First-principles data

Compound, Method, Remark, n-type barrier height [eV], p-type barrier height [eV]
TaSb2(001)/ZnSe(100), r2SCAN+rVV10 with HSE06 band edges, this method failed a lab check: a barrier's change between two metals on one substrate, 0.851, 1.49
Hf(10-11)/BiTaO4(010), r2SCAN+rVV10 with HSE06 band edges, this method failed a lab check: a barrier's change between two metals on one substrate, 0.291, 3.92